First-principles data

Within SCAN, HfSiO4 (F-43m) is found to have a calculated smallest direct gap of 5.336 eV.

monoclinic KPS (P2<sub>1</sub>/m) was studied in WC, where its calculated smallest direct gap equals 0.349 eV.

tetragonal GeO (I4/m) was studied in HSE06, where its calculated smallest direct gap equals 2.549 eV.

Within r2SCAN+D3(BJ)-ATM, ZnCd2C3N6 (C2/m) (-1% biaxial strain in the (010) plane) is found to have a calculated smallest direct gap of 2.849 eV.

Within HSE06, hexagonal CaP (P-62m) is found to have a calculated smallest direct gap of 1.765 eV.

GaBNAs (P-6m2) (+1% biaxial strain in the (0001) plane) was studied in evGW@r2SCAN, where its calculated smallest direct gap equals 0.617 eV.

Within HSE06, orthorhombic Al<sub>3</sub>As<sub>2</sub>Sb (Imm2) is found to have a calculated smallest direct gap of 1.730 eV.

MgO (+3.6% (110) biaxial strain, out-of-plane dimension fixed) was studied in WC, where its calculated smallest direct gap equals 3.982 eV. In experiments on unstrained MgO (rock salt, Fm-3m), the band gap is 7.7 eV.